Computed values

TASK predicts that an O vacancy with 2 N in place of 2 O beside it near the interface of amorphous Al2O3 on bixbyite In2O3(001) (0.1 Å into the amorphous Al2O3 from interface 1) (remark: one site in one model; includes a wider rearrangement of the stack; the same calculation in HSE06 missed its lab check) has a transition level above valence band of bixbyite In2O3 (+3/+2) of 0.43 eV and a transition level above valence band of bixbyite In2O3 (+2/0) of 0.89 eV.